PBE run on ordered Cd0.5Mg0.5S (space group #156), Cu_Cd, 1-in-9 replacement finished: unit-cell edge length a = 4.088 Å, unit-cell parameter c = 6.657 Å, doped-site bond distance d_avg, averaged over the 4 nearest neighbours = 2.339 Å, volume change per atom = -1.914 %
PBEsol run on Ti3Ta3Al2C4 (space group #164), Mo_Ta (6-fold site), 1-in-12 replacement finished: unit-cell edge length a = 3.075 Å, unit-cell parameter c = 18.59 Å, doped-site bond distance d_avg, averaged over the 6 nearest neighbours = 2.206 Å, volume change per atom = -0.325 %